DFT results

galena (PbS) (Fm-3m), La on Pb's site by DD-RSH-CAM (remark: a further charge may be stable; this method missed its lab check) -> upper limit of the stable charge-state range 1 e, minimum stable charge q_min 0.00 e
bare Co(0001), ordered monolayer of the carboxylic acid C13H10O2 (R-COOH → RCOO* + ½ H2, R = biphenyl-4-yl), 4.76 molecules per nm², 2 per cell by r2SCAN+rVV10 on rev-vdW-DF2 geometries (remark: this kind of calculation missed its lab check; such changes were mostly too negative) -> overlayer-induced change in work function ΔW -1.88 eV
diffusion of the pair of substitutional Sn and a vacancy on Ni sites along the (011) twin boundary in MnP-type NiSi by r2SCAN meta-GGA (remark: not checked against measurements; the defect's lowest form includes an antisite, and might come apart; a path might leave an antisite behind) -> migration activation energy E_a,m parallel to [100] 1.83 eV, migration activation energy E_a,m parallel to [01-1] 2.49 eV, minimum migration barrier over directions, relative to the bulk value -0.65 eV, migration barrier in the easiest direction minus the bulk's, plus the segregation energy -1.46 eV
CuInP2S6-type monolayer of CuInP2Se6, at +4% biaxial strain, in a form with the mobile ion in the middle plane, moved towards the phosphorus, on the polar form's lattice by DFT-LDA (remark: not checked against measurements) -> total energy minus that of the polar form 114.55 meV per 10-atom cell
amorphous SiO2 with 4.1 OH per nm², band of the Si-O stretch of OH bonded to Hf and Si (one mode per cell) at the reacting site before the step O-H* + (O)2HfCl2* → (O)3HfCl* + HCl (earlier: HfCl4 binds at O-H and loses Cl as HCl, then the grafted group loses Cl as HCl to another O-H), 1.5 nm² cell by rev-vdW-DF2 (remark: not checked against measurements; one small patch, and a learned potential made the glass) -> surface-normal component of the infrared intensity per cell 39 km/mol
gas-phase dissociative electron attachment e⁻ + Hf(NMe2)3(OSiH3) → Hf(NMe2)3⁻ + SiH3O by r2SCAN-D4//ωB97X-D3(BJ) (remark: not checked against measurements) -> thermochemical threshold at 0 K 5.88 eV
HO2⁻-induced Si–O scission in Si(OSiH3)2(OH)-OH (a cluster mimicking SiO2) in aqueous medium via a pathway that preserves the reagent's O–O bond, 3 additional explicit water molecules, 1 M etchant, associative pathway, not the lowest path found by ωB97M-V/SMD//B3LYP-D4 (remark: this method missed its lab check) -> Δ‡G at 25 °C (greatest increase from the reactants or any preceding local minimum) 71.7 kJ/mol
Ge at the Σ5 (310)[001] symmetric tilt grain boundary in fcc Ir, one solute atom per 0.94 nm² by RPBE (remark: the same calculation in r2SCAN missed its lab check) -> lowest segregation energy, referenced to a substitutional site in bulk Ir (negative values favour segregation) -0.79 eV
bare Ge(100), with buckled dimers (p(2×2)), I atom (in I2Si; bonded to Si, and to Ge of the surface; one of 2 alike) of reacted SiI4 (split into I2Si (on Ge) and 2 × I (on Ge)), coverage 0.78 per nm² by r2SCAN ΔSCF on r2SCAN+rVV10 geometries (remark: not checked against measurements; other products may be lower) -> I 3d5/2 XPS chemical shift referenced to the I atom bonded to Si in the free SiI4 molecule -1.92 eV, I 3d5/2 CLS in the initial-state approximation, relative to I bonded to Si in isolated SiI4 molecules 0.24 eV, final-state contribution to the I 3d5/2 core-level shift relative to I bonded to Si in gas-phase SiI4 -2.16 eV
alpha-BeO, interstitial tungsten, at the lowest point of the migration energy curve by DD-r2SCAN (remark: a rival form or path lies close; not checked against measurements) -> relaxation volume at charge +2, Fermi level at the top of the valence band 21.9 Å3, relaxation volume in charge state +2 with the Fermi level at the conduction band minimum 38.2 Å3
InMe3 adsorbed on bare monoclinic WO3(001), coverage 0.92 per nm², reacted: split into InC2H6 (on O) and CH3 (on O), 1 In-C bond opened by r2SCAN+rVV10 (remark: not checked against measurements; electrons probably enter the slab's conduction band, so it's sensitive to the cell and method; other products may be lower) -> reactive adsorption energy relative to the gas-phase molecule (negative = exothermic) -2.29 eV
Ge vacancy near the SiO2/Si0.5Ge0.5(001) interface (Si0.5Ge0.5 strained to Si), 4.9 Å from interface 1 on the Si0.5Ge0.5 side, at a site with 2 Ge and 2 Si nearest neighbours by HSE06 hybrid DFT (remark: one site in one model) -> spin-only total magnetic moment of the supercell, charge state -1 1 Bohr magnetons, closest Si···Ge approach across the vacancy at charge state -1 2.87 angstrom, highest Hirshfeld atomic spin density, on Ge, q = -1 0.23 Bohr magnetons
a single Sn adatom on Rh(111) by GGA-PBEsol -> closest Rh separation at the diffusion saddle point (lowest-barrier hop) 2.56 angstrom, adatom z coordinate at the saddle point of the easiest hop, with the clean surface's topmost atom at z = 0 2.16 angstrom, Bader charge at the saddle point of the lowest-barrier hop 0.55 e, magnitude of the Hirshfeld atomic spin population N↑ − N↓ of the adatom at the easiest hop's saddle point 0.00 Bohr magnetons
gas-phase dissociation Se(NH2)(NEt2)⁺ → Se(NH2)⁺ + NEt2 by ωB97M-V//ωB97X-D3(BJ) (remark: not checked against measurements; spin-contaminated; the ion is at best metastable) -> dissociation energy at 0 K 3.18 eV
anatase TiO2:Gd,F (1 Gd replacing Ti, 1 F replacing O, 16-formula-unit cell), stress-free Pm cell, most stable ordering found, in the frame of the ideal anatase cell with a ≤ b by r2SCAN+rVV10 (remark: this method missed its lab check; functionals give different space groups; the cell is polar, so this may be a frozen ferroelectric's response) -> polar soft-mode frequency ω_SM along a 250 1/cm, b-axis soft-mode frequency 239 1/cm, soft-mode frequency (E ∥ c) 306 1/cm, soft-mode share of the a-axis lattice permittivity 0.52, soft-mode fraction of the ionic dielectric constant along b 0.38, soft-mode fraction of the ionic dielectric tensor component ε_ion,cc 0.17
fluorine substituting for oxygen in amorphous gallium zinc oxide with Ga:Zn = 5:1, O site originally coordinated by three Ga atoms at 1.84, 1.88 and 1.90 Å by r2SCAN meta-GGA (remark: a learned potential made the glass; not checked against measurements; one site in one model; includes a lasting rearrangement of the glass) -> transition level (+/−) below E_c -0.27 eV
Y2O3 (bulk) (Ia-3), etch reaction 1/2 Y2O3(s) + 3 Hdmae(g) → Y(dmae)3(g) + 1.5 H2O(g) (dmae = 2-dimethylaminoethoxide) by HSE06-D3(BJ)//r2SCAN+rVV10 (remark: only r2SCAN+rVV10 has a lab check's verdict) -> overall reaction energy, normalized per atom removed 1.28 eV
gas-phase ligand-exchange pathway from Cu(acac)2 + Al(C2H5)3 to Cu(C2H5)(acac) + Al(C2H5)2(acac), acac: acetylacetonate by ωB97X-D3(BJ) -> d(Cu–C) of the new bond in the first product 1.92 angstrom, Mayer bond order between the newly bonded Cu and C atoms in the first product 0.99, Hirshfeld partial charge on the Cu atom of the first product 0.56 e, Al-O bond length in the second product (bond formed by the reaction) 1.85 angstrom, Al-O Mayer BO (bond formed, product 2) 1.35, Hirshfeld charge of the aluminum atom in the second product 0.49 e
HF adsorbed on the Al/Ru-terminated RuAl(110) surface by rev-vdW-DF2 (remark: this method missed its lab check on binding energies) -> harmonic free energy of adsorption at 10 Pa and 200 °C 0.66 eV, harmonic free energy of adsorption at 10 Pa and 300 °C 0.85 eV, harmonic free energy of adsorption at 10 Pa and 400 °C 1.04 eV
Si(100)-2×1 saturated with one OH and one H per dimer (OH groups aligned on one side of the row), band of the antisymmetric C-H stretch of CH3 bonded to Si (6 modes per cell) at the reacting site after the step O-H* + SiMe3(NMe2) → O-SiMe3* + HNMe2, cell covering 1.2 square nanometres by r2SCAN+rVV10 (remark: not checked against measurements; the product may have lower forms) -> surface-normal component of the infrared intensity per cell 17 km/mol
Ag (Fm-3m, no. 225), interstitial chlorine, P_Cl2 = 1 bar, solid solution only, compounds not considered by r2SCAN+rVV10 on rescaled r2SCAN geometries (remark: not checked against measurements) -> common logarithm of the equilibrium Cl-to-host atom ratio in solid solution at 100 °C -32.3, common logarithm of the equilibrium Cl-to-host atom ratio in solid solution at 400 °C -19.9, common logarithm of the equilibrium Cl-to-host atom ratio in solid solution at 800 °C -14.1
H atom transfer from adsorbed AlHCl to the Al-terminated NiAl(100) surface, leaving AlCl* by optB88-vdW//rev-vdW-DF2 (remark: the same calculation in rev-vdW-DF2 missed its lab check) -> intrinsic activation energy of the surface step, from the adsorbed reactant 0.36 eV
4H-SiC, palladium substitutional on silicon, 4H polytype, charge +1, spin 1/2, on the hexagonal site of Si, about C3v symmetry, nucleus: C with 3 Si at 1.86 Å and 1 Pd at 2.09 Å, with the most spin by DD-PBE0 on HSE06 geometries -> carbon-13 contact hyperfine coupling 49.1 MHz, ¹³C anisotropic hyperfine parameter b (A∥ = a + 2b) 31.7 MHz, site spin magnetisation (Voronoi-cell integration) 0.334 electrons
bare ruthenium (0001) substrate, band of the bend of NH bonded to three Ru (mixed with the in-plane vibration of H bonded to three Ru; 2 modes per cell) at the reacting site after the step NH2* → NH* + H* (earlier: NH2 is adsorbed alone), cell covering 1.0 square nanometres by r2SCAN+rVV10 (remark: such values missed their lab check in r2SCAN+rVV10; the product may have lower forms) -> intensity-weighted band centre (harmonic) 730 1/cm
ZrO2 glass, one triplet O2 molecule, at one cell's bottleneck, in a ring of 4 Zr and 4 O atoms, centred 1.43 Å from the nearest atom of the undisturbed glass, closest contact O to O 2.07 Å by rev-vdW-DF2 on r2SCAN+rVV10 geometries (remark: not checked against measurements; a learned potential made the glass; the search can miss sites where the gas takes an electron or reacts; for the intact gas, which may also react with the glass; the gas is partly an ion, which semilocal DFT favours; some of the gas's spin passes to the glass; a lower path may be missing) -> percolation barrier for permeation through the glass, measured from the free gas 3.50 eV, E_TS − E_min for diffusion (TS: highest point of the easiest path through the glass, min: lowest-energy site) 2.74 eV
AlN (P63mc, no. 186), As replacing N at a screw-type threading dislocation with a c-type Burgers vector, [0001] Burgers vector, [0001] line, energetically preferred core among those found, defect–defect distance along the line 10.0 Å by HSE06 on r2SCAN geometries (remark: not checked against measurements) -> lowest-formation-energy charge state in the dislocation core, E_F at midgap 0.00 e, equilibrium charge state q in the bulk for E_F = E_VBM + E_g/2 0.00 e, (+2/0) transition level above the bulk valence band maximum for the defect at the dislocation core 2.33 eV, (+2/+1) transition level above the bulk valence band maximum for the defect in bulk material 0.50 eV, (+1/0) transition level above the bulk valence band maximum for the defect in bulk material 1.20 eV
Co replacing Si at the Si-terminated 3C-SiC(111)/C54 TiSi2(001) coincidence interface, substituting for Si 1.1 Å from the interface plane, 1 solute per 0.59 nm², 3:7 surface-cell match, 10.7° rotation, SiC strained 1.6% and 1%, a < b < c setting by r2SCAN meta-GGA (remark: not checked against measurements; an idealized interface, with no sites tried inside the SiC) -> segregation energy from substitutional solution in the TiSi2 bulk (negative when the solute is bound) -1.68 eV
clean AlAs(001)-c(4×4)β, reaction Al(CH3)3(g) → Al(CH3)2* + CH3* (dissociative adsorption) at the two atoms of one dimer (bare As and bare As), the dimer is the middle one of its block, 1.28 nm² cell by rev-vdW-DF2//r2SCAN+rVV10 (remark: r2SCAN+rVV10 missed its lab check on barriers) -> ΔE‡ relative to the adsorbed reactants 1.40 eV, energy of the activated complex with the isolated reactants taken as zero 0.82 eV, reverse barrier 1.77 eV, effective activation barrier E_eff (maximum height of any state above any preceding state) 1.40 eV
β-Si3N4(10-10) (clean surface), etch step CH2F2(g) → CH2F (on 1 N) + F (on 1 Si), with the surface's N-Si parted (CH2F2 breaking its C-F bond), computational cell spanning 1.32 nm² in the surface plane by RPBE//r2SCAN+rVV10 (remark: not checked against measurements) -> kinetic barrier from the starting point of the reaction pathway 0.06 eV, transition-state energy minus the sum of the isolated reactant energies -0.23 eV, reverse barrier 3.70 eV
single Cr atom adsorbed at a close-packed step of W(110) by GGA-PBEsol (remark: the same calculation in r2SCAN+rVV10 missed its lab check on metal adatoms; functionals disagree on its spin) -> adsorption energy at the step foot, relative to the free atom (negative = bound) -4.261 eV
hydroxylated wurtzite ZnO(0001) surface with 5.6 OH per nm² in bridge sites, Cl atom (bonded to Zn of the surface) of reacted SiH2Cl2 (split into ClH2Si (on O) and Cl (on Zn)), surface concentration Γ = 0.92 nm⁻² by r2SCAN ΔSCF on r2SCAN+rVV10 geometries (remark: its lab check passed, but had no case like this; the slab has an unscreened polarization field; the slab's own field lowers the top's lines by roughly 0.2 eV against the substrate's; other products may be lower) -> Cl 2p3/2 BE (vs. E_vac of the adsorbate-free surface, one-point calibration to experiment) 201.52 eV
zinc-blende InAs (F-43m), La on In's site, neutral by HSE06 (partly with r2SCAN force constants) + T-matrix and Boltzmann transport (remark: the same calculation in r2SCAN missed its lab check; from a small supercell, whose images affect the defect strongly) -> lattice contribution to the thermal conductivity at 300 K with 1 × 10¹⁷ defects per cm³ 27.0 W/m-K, lattice thermal conductivity at 300 K for a defect concentration of 1 × 10¹⁸ cm⁻³ 25.4 W/m-K, lattice thermal conductivity (LTC) with 1 × 10^19 defects/cm^3 at T = 300 K 19.5 W/m-K, lattice thermal conductivity (LTC) with 1 × 10^20 defects/cm^3 at T = 300 K 11.3 W/m-K, phononic thermal conductivity at 300 K with 1 × 10²¹ defects per cubic centimetre 5.40 W/m-K